First-principles data

Within PW91, a (10-10) slab of AuFeTe2 (gold iron telluride) (P-3m1, trigonal) (10.7 Å slab) (remark: doubtful) is found to have a density of states N(E) averaged over approximately EF ± 0.2 eV of 1.030 states/eV per atom.